a free-standing (110) film of 16 cation layers cut from monoclinic (P21/c) Hf0.5Zr0.5O2, Hf and Zr in alternate planes, bare by r2SCAN+rVV10 (remark: not checked against measurements) → average bond length in cation layer 13 from the surface with the higher vacuum level 2.132 Å, average bond length in cation layer 14 from the surface with the higher vacuum level 2.126 Å, average bond length in cation layer 15 from the surface with the higher vacuum level 2.130 Å, average bond length in cation layer 16 from the surface with the higher vacuum level 2.072 Å